Q: What does AM05 give for magnesium sulfide (MgS) (R3m)?
A: The calculated min. direct gap is 3.387 eV.